Crystal & Space group & experiment & Method & Result \\
\hline
Cu8SnS6 & Pmn21 & - & r2SCAN & theoretical density 4.92 g/cm3; E_hull (compound itself excluded from the hull) 122 meV atom⁻¹; atomization energy per atom 3.67 eV/atom \\
IrSbSi₂₂O₄₈ & C2/m, no. 12 & - & r2SCAN0 & theoretical density 4.96 g/cm3; E_hull (compound itself excluded from the hull) 166 meV atom⁻¹ \\
SrLaInSeS₃ & Pnma, no. 62 & - & r2SCAN+rVV10 & theoretical density 4.95 g/cm3; E_hull (compound itself excluded from the hull) 31 meV atom⁻¹; atomization energy per atom 4.83 eV/atom \\
cobalt monoboride (CoB) & Cmcm, no. 63 & CoB (Pnma): density 7.25 g/cm³ (291 K) & r2SCAN & theoretical density 7.58 g/cm3; atomization energy per atom 5.73 eV/atom; electronic density of states at the Fermi level N(EF) 0.299 per eV per atom \\
Pd₃₈Zn₆As & Amm2, no. 38 & - & LDA & theoretical density 11.80 g/cm3; E_hull (compound itself excluded from the hull) 39 meV atom⁻¹; electronic density of states at the Fermi level N(EF) 1.21 per eV per atom \\
FeCo₄Al & C2/m, no. 12 & - & r2SCAN & theoretical density 7.72 g/cm3; E_hull (compound itself excluded from the hull) 58 meV atom⁻¹; atomization energy per atom 4.73 eV/atom; electronic density of states at the Fermi level N(EF) 0.73 per eV per atom \\
LuV₂₁Te₂₂Se₁₇S₃ & Cm, no. 8 & - & r2SCAN & theoretical density 5.86 g/cm3; E_hull (compound itself excluded from the hull) 105 meV atom⁻¹; atomization energy per atom 3.90 eV/atom; electronic density of states at the Fermi level N(EF) 0.30 per eV per atom \\
Rb2ZnSiTe2Se2 & P-421m & - & r2SCAN+rVV10 & theoretical density 4.65 g/cm3; atomization energy per atom 3.20 eV/atom \\
1T'-tantalum ditelluride & C2/m, no. 12 & density 9.4 g/cm³ (monoclinic, 298 K) & r2SCAN+rVV10 & theoretical density 9.04 g/cm3; E_hull (compound itself excluded from the hull) -41 meV atom⁻¹; atomization energy per atom 4.88 eV/atom; electronic density of states at the Fermi level N(EF) 0.34 per eV per atom \\
La₂ON & I4₁/amd, no. 141 & - & r2SCAN+rVV10 & theoretical density 7.25 g/cm3; E_hull (compound itself excluded from the hull) 12 meV atom⁻¹; atomization energy per atom 6.46 eV/atom; electronic density of states at the Fermi level N(EF) 0.29 per eV per atom \\
Ba₃₅GdGe₁₆O₄ & Pm, no. 6 & - & r2SCANh & theoretical density 5.12 g/cm3; E_hull (compound itself excluded from the hull) 54 meV atom⁻¹ \\
AlCr₂O₅ & Cmcm, no. 63 & - & r2SCAN & theoretical density 4.26 g/cm3; E_hull (compound itself excluded from the hull) 71 meV atom⁻¹; atomization energy per atom 5.64 eV/atom; electronic density of states at the Fermi level N(EF) 0.43 per eV per atom \\
LaAg₇Al₆O₁₄ & R3̄, no. 148 & - & r2SCAN & theoretical density 6.34 g/cm3; atomization energy per atom 5.14 eV/atom \\
CaGaSiN3 & Pmc21 & - & r2SCAN & theoretical density 4.13 g/cm3; atomization energy per atom 5.16 eV/atom \\
Sr₄Zr₄O₁₁ & Pm, no. 6 & - & r2SCAN & theoretical density 5.32 g/cm3; E_hull (compound itself excluded from the hull) 57 meV atom⁻¹; atomization energy per atom 6.63 eV/atom \\
TiNb₆Se₁₃ & Pm, no. 6 & - & r2SCAN+rVV10 & theoretical density 5.08 g/cm3; E_hull (compound itself excluded from the hull) 48 meV atom⁻¹; atomization energy per atom 5.06 eV/atom; electronic density of states at the Fermi level N(EF) 0.30 per eV per atom \\
clinopyroxene zinc metasilicate & - & ZnSiO3 (amorphous): density 3.86 g/cm³ (glass) & r2SCAN+rVV10 & theoretical density 4.32 g/cm3; E_hull (compound itself excluded from the hull) 14 meV atom⁻¹; atomization energy per atom 5.51 eV/atom \\
Y₈C₃OSe₄ & R3̄m, no. 166 & - & r2SCAN & theoretical density 5.68 g/cm3; E_hull (compound itself excluded from the hull) 23 meV atom⁻¹; atomization energy per atom 6.01 eV/atom; electronic density of states at the Fermi level N(EF) 0.25 per eV per atom \\
Ba2Zr2TiO8 & Cm & - & r2SCAN & theoretical density 5.79 g/cm3; E_hull (compound itself excluded from the hull) 58 meV atom⁻¹; atomization energy per atom 6.80 eV/atom \\
Y₃Ge₄ & Cmcm, no. 63 & - & r2SCAN & theoretical density 5.96 g/cm3; E_hull (compound itself excluded from the hull) 1 meV atom⁻¹; atomization energy per atom 4.85 eV/atom; electronic density of states at the Fermi level N(EF) 0.28 per eV per atom \\
poly(carbon monofluoride) (CF) & P6₃mc, no. 186 & CF (phase not stated): density 2.7 g/cm³ & r2SCAN+rVV10 & theoretical density 3.22 g/cm3; E_hull (compound itself excluded from the hull) 310 meV atom⁻¹; atomization energy per atom 5.24 eV/atom \\
Mg₂Pt₄Si & P4/mmm, no. 123 & - & r2SCAN & theoretical density 13.11 g/cm3; E_hull (compound itself excluded from the hull) 47 meV atom⁻¹; atomization energy per atom 5.21 eV/atom; electronic density of states at the Fermi level N(EF) 0.25 per eV per atom \\
V2Mo3O12 & C2/c & - & r2SCAN+U & theoretical density 3.31 g/cm3; E_hull (compound itself excluded from the hull) 29 meV atom⁻¹ \\
BaHfTi₃N₅ & Cmcm, no. 63 & - & r2SCAN & theoretical density 6.73 g/cm3; E_hull (compound itself excluded from the hull) 83 meV atom⁻¹; atomization energy per atom 6.35 eV/atom; electronic density of states at the Fermi level N(EF) 0.25 per eV per atom \\